DFT results

Rb3ScPa2Te6 (space group C2/m)
functional: r2SCAN+rVV10
net moment: 0.0 μB per atom

Ce2Rh3Be (space group R-3m)
functional: DFT (r2SCAN)
net moment: 0.2 μB per atom

Rb2FeCl4 (space group I4/mmm)
functional: r2SCAN+U+rVV10
net moment: 0.0 μB per atom

CoF2 (space group Pbcn)
functional: r2SCAN+U
net moment: 0.0 μB per atom

C28H28CuN14 (space group P-1)
functional: r2SCAN+rVV10
net moment: 0.0 μB per atom

VO(SO4)·5H2O (space group Pmn21)
functional: r2SCAN+U+rVV10
net moment: 0.0 μB per atom

La5Fe2Cu (space group I4/mcm)
functional: DFT (r2SCAN)
net moment: 0.0 μB per atom

CeMgCu2 (space group P63/mmc)
functional: DFT (r2SCAN)
net moment: 0.0 μB per atom

SnV4S8 (space group F-43m)
functional: DFT (r2SCAN)
net moment: 0.0 μB per atom

LiYbPb (space group P-6m2)
functional: DFT (r2SCAN)
net moment: 0.0 μB per atom

KZnNpSe3 (space group Cmcm)
functional: r2SCAN+rVV10
net moment: 0.7 μB per atom

RbTl2NpF8 (space group I-4m2)
functional: DFT (r2SCAN)
net moment: 0.2 μB per atom